According to DFT-r2SCAN, a freestanding 1.16-nm-thick (110)-oriented thin film of Ta₂Si (I4/mcm) (11-atomic-layer slab, both surfaces Ta-terminated, unrelaxed spacing of 0.75 Å to the subsurface Si layer, T = 300 K, transport along [11̄1̄]) (remark: not checked against measurements) has a ballistic conductance per width of 8.23 G₀/nm, a ballistic conductance per cross-sectional area of 0.548 ×10¹⁵ S/m², a ratio to the bulk's ballistic conductance per area of 1.20 and a ratio to the bulk's conductivity (at the same constant relaxation time) of 1.00.

At the DFT-PBEsol level, the band of the O-H stretch of hydrogen-bonded OH bonded to Si (the 2nd highest in wavenumber of 3 such; one mode per cell) at the reacting site after the step O-H* + Si(nPr)(OMe)3 → O-Si(OMe)3* + C3H8 on α-cristobalite SiO2(101) with 4.9 single silanols per nm² (1.6 nm² cell) (remark: the product may have lower forms) shows a mean length of the stretching bonds of 0.990 Å.

According to dielectric-dependent range-separated hybrid r2SCAN, OH on Sb's site in free-standing monolayer antimonene (buckled honeycomb) (remark: such values missed their lab check) has a transition level above valence band (+1/0) of 0.26 eV, a transition level below conduction band (+1/0) of 2.27 eV, a transition level relative to the vacuum level (+1/0) of -5.37 eV, a transition level above valence band (0/-1) of 1.76 eV, a transition level below conduction band (0/-1) of 0.76 eV and a transition level relative to the vacuum level (0/-1) of -3.86 eV.

According to harmonic transition-state theory on optB88-vdW//rev-vdW-DF2, the reaction Al(iPr-amd)(C2H5)* → Al(iPr-amd)* + C2H5* on Al-terminated Ni2Al3(10-11) (iPr-amd: N,N'-diisopropylacetamidinate) (remark: the same calculation in rev-vdW-DF2 missed its lab check on barriers; the barrier may be far too high, as the top wasn't joined to the reactant; no saddle, as the path falls straight to the products) has a log10 of the forward rate constant in s⁻¹ (200 °C) of 4.6, a log10 of the forward rate constant in s⁻¹ (300 °C) of 6.6, a log10 of the forward rate constant in s⁻¹ (400 °C) of 7.9 and a log10 of the backward rate constant in s⁻¹ (300 °C, per site at unit coverages) of 7.8.

According to DFT-r2SCAN, an O atom (bonded to 2 Ga and 2 Zn; 3.91 Å from the defect) at an O vacancy holding one H (charge -1; as H on metal; the missing O was bonded to 2 In and 2 Ga; nearest metals Ga at 1.8 Å, In at 2.4 Å, Ga at 2.5 Å, In at 3.1 Å and In at 3.3 Å) in amorphous phase of In-Ga-Zn-O with 2:3:1 cation stoichiometry (remark: such values missed their lab check; a learned potential made the glass; it may ionize in a larger cell; metals trap two of the electrons, and in HSE06 such forms are almost never as stable as charge +1) has a quadrupole coupling C_Q of ¹⁷O of 3.88 MHz and a field-gradient asymmetry η of 0.67.

According to RPBE on r2SCAN geometries, Li diffusing by the vacancy mechanism in NbN (P6̄m2) (substituting for Nb, as a complex with a vacant Nb site) (remark: the same calculation in r2SCAN missed its lab check) has an activation energy of diffusion at a fixed vacancy concentration of 1.42 eV.

At the r2SCAN ΔSCF level, a Zn atom (neighbours O at 1.90, 1.92, 1.99 and 2.08 Å; nearest metal Zn at 2.83 Å) in amorphous In-Ga-Zn oxide (In:Ga:Zn = 1:3:6) (defect-free, quenched sample 5) (remark: not checked against measurements; a learned potential made the glass) shows a core-level Zn 2p binding-energy shift (relative to its element's mean in the defect-free film) of -0.04 eV.

According to HSE06 ΔSCF on r2SCAN+rVV10 geometries, a Ti atom (in Cl3Ti; bonded to 3 Cl, and to 3 O of the surface) of the adsorbed product of the step O-H* + TiCl4 → O-TiCl3* + HCl on amorphous Ta₂O₅ surface with OH at an areal density of 4.7 nm⁻² (adsorption density 0.79 nm⁻²) (remark: not checked against measurements; one small patch, and a learned potential made the glass; the surface is metastable, as it has a lower form; the product may have lower forms; less sure, as electrons probably drifted into a level that the hole pulls down; less sure for a transition metal in a compound) has a core-level Ti 2p3/2 binding-energy shift (relative to Ti bonded to 4 Cl in gaseous TiCl4) of -1.88 eV.

According to LC-ωPBE-D3(BJ)/SMD//B3LYP-D4, the aqueous Ti(OH)F₂-OTi(OH)₃ + HCl reaction (Ti–O cleavage, TiO₂ cluster model) (microsolvated by 3 additional waters, etchant at 1 mol L⁻¹ with its components already associated, alternative to the lowest-energy path found, new group first adds to the metal) (remark: this method missed its lab check; the metal has fewer neighbors than in many solids, so may react far more easily than its film; the metal may hold too few waters; ωB97M-V's barriers on metals are below measured ones; forms with a further bridge, which can be much lower, were left out) has a Gibbs energy barrier at 25 °C (largest rise from the reactants or any minimum reached first) of 41.0 kJ/mol.

At the HISS level, the V_Ga-Si_As associate in cubic GaAs (net magnetization 0 μB (q = 0), 1 μB (q = -1)) (remark: it has rearranged away from the named sites; the same atoms are lower as another defect; one charge is never the lowest (negative U); one vibration describes it poorly; such values missed their lab check) shows an effective phonon energy (charge 0, along the 0/-1 configuration coordinate) of 22 meV, a Huang Rhys factor (charge -1, from the geometry of charge 0) of 43, an effective phonon energy (charge -1, along the 0/-1 configuration coordinate) of 20 meV and an emission width at 0 K (electron capture at charge 0) of 0.11 eV.

According to DFT-HSE06, Fe_La in A-La₂O₃ (remark: less sure for a partly filled d or f shell; r2SCAN misplaces the host's 4f levels; the host's gap may be too narrow; this method missed its lab check) has a transition level above valence band (+3/+2) of 0.52 eV, a transition level below conduction band (+3/+2) of 4.71 eV, a transition level above valence band (+2/0) of 0.73 eV, a transition level below conduction band (+2/0) of 4.50 eV, a transition level above valence band (0/-1) of 3.12 eV and a transition level below conduction band (0/-1) of 2.11 eV.

At the rev-vdW-DF2//r2SCAN+rVV10 level, pyrrole adsorbed on Si(111), with one H on each top Si atom (not dissociated, surface concentration 0.87E14 cm-2) (remark: not checked against measurements) shows an adsorption energy (negative if bound) of -0.32 eV.

According to rev-vdW-DF2, one phosphorus atom incorporated substitutionally on the tantalum sublattice 0.6 Å beneath the epsilon-TaN(101̄1) surface terminated by nitrogen (P moves off-site on relaxation) has a distance from P to the nearest Ta of 2.48 Å.

At the PBEsol on r2SCAN geometries level, the recoil ejection of Cl from the surface of reconstructed bare monoclinic HfO₂(001) with O then replaced by 2 Cl at 2.8 per nm² (PKA: Cl with 3 Cl–Hf bonds to the surface, depth from topmost atom: 2.26 Å, direction: outward normal, cell: 1.06 nm², temperature: 0 K) (remark: not checked against measurements) shows a frozen-atom removal energy (to take neutral Cl far away with every atom frozen) of 5.82 eV.

According to HISS, Ir_Ti in tetragonal SrTiO₃ (I4/mcm) (net magnetization 1 μB (q = 0), 0 μB (q = -1)) (remark: depends on the cell's size; may include a distortion of the host itself) has a mass-weighted displacement ΔQ between the charge states (0/-1) of 1.86 amu^½ Å and a largest displacement of an atom between the charge states (0/-1) of 0.08 Å.

At the DFT-r2SCAN level, an NbOI2-type monolayer of TaOBrI (Br and I on alternate bridges, with the metals paired across Br) (in a form with no polar shift, on the polar form's lattice) (remark: not checked against measurements; it has no polar well) shows an energy relative to the polar form of 0.0 meV per 8-atom cell.

According to DFT-HSE06, a Si vacancy with 4 N in place of 4 C beside it near the interface of nitrided SiO2 on the polar faces of 4H-SiC (3.2 Å into the 4H-SiC from interface 1, the Si face, (0001), of 4H-SiC against nitrided SiO2) (remark: one site in one model; the defect moves or rebonds away from this site; its rebonding leaves an atom further out short of a bond; not checked against measurements) has a passivation reaction energy (negative if exothermic) exchanging atoms with N2 molecules and graphite (Fermi level at mid-gap of 4H-SiC) of -11.90 eV.

According to LAK on r2SCAN geometries, cubic BN (F-43m) containing 1.3×10²¹ cm⁻³ substitutional C on B sites (1.56% site fraction) (ordered neutral dopants, r2SCAN lattice parameters of the pristine host, site symmetry 3m, spin-orbit coupling neglected) (remark: not checked against measurements) has a calculated mean energy of the majority-spin impurity band in the gap (above the valence band edge) of 3.49 eV, a calculated bottom of the majority-spin impurity band in the gap (above the valence band edge) of 3.31 eV, a calculated top of the majority-spin impurity band in the gap (above the valence band edge) of 3.56 eV, a filling of the majority-spin impurity band in the gap of 100 %, a share on C of the majority-spin impurity band in the gap of 46 % and a share on C's neighbors of the majority-spin impurity band in the gap of 33 %.

According to B3LYP-D4/C-PCM, the second transition state in the aqueous cleavage of the W-N bond of WO2(OH)-NHWO2OH (a cluster model of the oxidised surface of a nitride of W) by HO2⁻ (keeping its O-O bond) (3 further explicit waters, etchant at 1 mol/L, a path on which the metal first binds the new group; at this point: H transfer) has a W-N distance (bond to the leaving group) of 2.421 Å and a magnitude of the imaginary frequency of 420 cm-1.

According to PBE0-D3(BJ)/SMD//B3LYP-D4, the aqueous cleavage of the Si-O bond of Si(OSiH3)2(OH)-OSiH3 (a cluster model of SiO2) by HF (3 further explicit waters, etchant at 1 mol/L, associative path) (remark: this method missed its lab check) has a Gibbs energy of the reactant complex relative to the separated reactants (25 °C) of 18.4 kJ/mol.

According to LAK on r2SCAN geometries, MgZnO₂ (Pmc21) with 6.25% of the Mg sites occupied by W (1.3×10²¹ cm⁻³) (long-range-ordered alloy, q = 0 dopant with periodic images, r2SCAN lattice of the undoped host, site point group m, no SOC) (remark: not checked against measurements; another form is close in energy, and other methods may prefer it) has a calculated mean energy of the majority-spin W d level in the gap (above the valence band edge) of 2.39 eV, a calculated bottom of the majority-spin W d level in the gap (above the valence band edge) of 2.01 eV, a calculated top of the majority-spin W d level in the gap (above the valence band edge) of 2.58 eV, a filling of the majority-spin W d level in the gap of 100 % and a share on W of the majority-spin W d level in the gap of 63 %.

According to DFT-r2SCAN, an O atom (bonded to 1 In and 3 Zn; to 1 In and 2 Zn without the defect; 2.68 Å from the defect) at interstitial H (charge -1; as H on metal; nearest metals Zn at 1.9 Å, In at 1.9 Å, Zn at 2.2 Å, Zn at 2.5 Å and Zn at 3.2 Å) in amorphous In-Ga-Zn oxide (In:Ga:Zn = 1:1:4) (remark: not checked against measurements; a learned potential made the glass; usually not the lowest form at this charge; includes a lasting rearrangement of the glass; without the cell's charged background, about 0.2 eV higher per unit of positive charge; with the core hole its sign may differ) has an initial-state O 1s binding-energy shift (relative to its element's mean in the defect-free film) of -0.14 eV and an initial-state O 1s binding-energy shift (relative to the same atom without the defect) of -0.09 eV.

According to TASK on r2SCAN geometries, Pb-doped Si₃Ge (P-4m2, 2.08% of Si sites substituted, 7.5×10²⁰ cm⁻³) (long-range-ordered alloy, q = 0 dopant with periodic images, nearest neighbors 2 Si and 2 Ge, r2SCAN lattice of the undoped host, site point group mm2, no SOC) (remark: not checked against measurements; another form is close in energy, and other methods may prefer it) has an energy of the conduction valley at 0.33 of the way from Γ to Z relative to the band edge (undoped host) of 0.254 eV and a change on doping in the energy of the conduction valley at 0.33 of the way from Γ to Z relative to the band edge of -0.018 eV.

At the r2SCAN+rVV10 level, the reaction N(g) → N(surface) on initially bare CoSi2(111), ending in a Si-Co-Si trilayer, after adsorbing 8.2 N per nm² (1.10 nm² cell) (remark: not checked against measurements; a rebuilt layer, which a real surface needn't reach) shows a mean reaction energy (from zero up to this coverage) of -5.93 eV.

According to rev-vdW-DF2, SiH₂I₂* → SiHI₂* + H*, Ni/Si-terminated NiSi(111), 1.9 Me-amd nm⁻² precoverage (1.54 nm² cell, Me-amd: N,N'-dimethylacetamidinate) (remark: this method missed its lab check on clean surfaces' barriers; a pose with a barely broken bond is lower; an adsorbed state may be short-lived; it may split as it lands; the layer rearranges into a higher form than its reference, and a lower one may exist; the search may have missed a lower arrangement of the layer; getting through the layer probably has a higher barrier; only an estimate, as no saddle converged) has an activation barrier from the adsorbed reactant of 0.19 eV.

According to r2SCAN+rVV10, NF3 adsorbed on chlorinated rutile TiO2(110), with 2.6 terminal Cl and 2.6 bridging Cl per nm² (coverage 0.87 per nm², intact) (remark: not checked against measurements; depends on the slab's thickness) has an adsorption energy (negative if bound) of -0.50 eV.

According to DFT-HSE06, Tc_Al in α-Al₂O₃ (R3̄c) (charge +3, spin 1/2, about C1 symmetry, nucleus: Al with 6 O at 1.84 to 1.95 Å, 3.35 Å from the atom with the most spin) (remark: the sign means little, as η is near 1) has a quadrupole coupling eQVzz/h of ²⁷Al of -2.93 MHz and a field-gradient asymmetry η of 0.99.

At the RPBE level, a regular Si-O bond near the interface of HfO₂/SiO₂ on Si₀.₇₅Ge₀.₂₅(001) strained to Si (1.7 Å into the amorphous SiO2 from interface 1, the upper (001) face of Si0.75Ge0.25 against SiO2, total charge 0, reaction: among the atoms of Si-O + H2, a step that breaks Hf-H and H-H and forms O-H and Si-H) (remark: one path at one site in one model; a more direct path may be much lower; not checked against measurements) shows a forward barrier of 2.89 eV and a reverse barrier of 0.88 eV.

At the optB86b-vdW on r2SCAN geometries level, Ge diffusing by the vacancy mechanism in HfN (Fm3̄m) (substitutional on the N site, paired with a N vacancy, chemical potentials limited by the elemental phases or spontaneous vacancy formation, competing compounds neglected) (remark: the same calculation in r2SCAN missed its lab check; diffusion in real samples may be far faster) shows an activation energy of diffusion with equilibrium vacancies (Hf-rich) of 3.41 eV and an activation energy of diffusion with equilibrium vacancies (N-rich) of 5.07 eV.

According to optB88-vdW//rev-vdW-DF2, the reaction PH2* → PH* + H* on Al/Cu-terminated θ-CuAl2(101) (remark: not checked against measurements) has a reaction energy (each species adsorbed separately) of -0.19 eV.

According to HSE06 on r2SCAN+rVV10 geometries, a slab model of the monoclinic Hf₀.₅Zr₀.₅O₂ (010) surface (P21/c, free-standing, 6 cation layers) (alternating Hf and Zr planes, 1 × (2 N substituted for 3 O) per 27 Å² cell on each surface) (remark: not checked against measurements; the k-mesh can miss a band edge) has an ionisation energy (face with the higher vacuum level) of 6.08 eV, an electron affinity (face with the higher vacuum level) of 2.59 eV and a calculated band gap (counting any surface states) of 3.49 eV.

At the ωB97X-D3(BJ) level, gaseous MoH(OSi(CH3)(OSiH3)2)(CO)5 shows a dipole moment of 1.63 D.